LuCoMnSi2 (space group I-4m2); DFT-PBE; elastic constant C13: 112.7 GPa; elastic constant C33: 183.6 GPa; elastic constant C44: 85.25 GPa; largest spin moment on one atom: 1.721 μB
SnGe2SeTe2 (space group P3m1); DFT-PBE; elastic constant C13: 19.17 GPa; elastic constant C33: 34.57 GPa; elastic constant C44: 24.71 GPa; Poisson's ratio (Hill average): 0.221; longitudinal speed of sound in a polycrystal: 3.240 km/s; transverse speed of sound in a polycrystal: 1.940 km/s
WVS4 (space group P-6m2); PBE+D3(BJ); elastic constant C13: 10.15 GPa; elastic constant C33: 65.67 GPa; elastic constant C44: 17.68 GPa; largest spin moment on one atom: 0.621 μB
Tl3Br2I (space group P-6m2); DFT-PBEsol; elastic constant C13: 18.65 GPa; elastic constant C33: 35.29 GPa; elastic constant C44: 12.73 GPa; Poisson's ratio (Hill average): 0.368; longitudinal speed of sound in a polycrystal: 2.006 km/s; transverse speed of sound in a polycrystal: 0.918 km/s
W2Mo2S7Se (space group P3m1); GFN1-xTB (tight binding) (remark: doubtful: it relaxed to a cell whose proportions differ from the given one's by over 8%); elastic constant C13: 12.80 GPa; elastic constant C33: 84.02 GPa; elastic constant C44: 9.04 GPa; Poisson's ratio (Hill average): 0.277
Hf2PtNiSn2 (space group R3m); DFT-PBEsol; elastic constant C13: 94.19 GPa; elastic constant C33: 253.2 GPa; elastic constant C44: 76.57 GPa; Poisson's ratio (Hill average): 0.280; longitudinal speed of sound in a polycrystal: 4.550 km/s; transverse speed of sound in a polycrystal: 2.515 km/s
InAl2P2As (space group P3m1); DFT (LDA); elastic constant C13: 43.09 GPa; elastic constant C33: 149.6 GPa; elastic constant C44: 35.14 GPa
ScInN2 (space group R-3m); DFT-PBEsol; elastic constant C13: 102.0 GPa; elastic constant C33: 375.5 GPa; elastic constant C44: 104.0 GPa
Ga4AlP5 (space group R3m); DFT (LDA); elastic constant C13: 44.10 GPa; elastic constant C33: 181.8 GPa; elastic constant C44: 47.52 GPa
ZnSiN2 (space group R3m); DFT-PBEsol; elastic constant C13: 97.81 GPa; elastic constant C33: 372.7 GPa; elastic constant C44: 76.85 GPa
FeCoTe2 (space group P-4m2); rev-vdW-DF2; elastic constant C13: 18.32 GPa; elastic constant C33: 44.65 GPa; elastic constant C44: 17.19 GPa; Poisson's ratio (Hill average): 0.227
Na4TlCl4Br (space group R-3m); DFT-PBEsol; elastic constant C13: 18.81 GPa; elastic constant C33: 40.78 GPa; elastic constant C44: 17.39 GPa; Poisson's ratio (Hill average): 0.278; longitudinal speed of sound in a polycrystal: 3.439 km/s; transverse speed of sound in a polycrystal: 1.909 km/s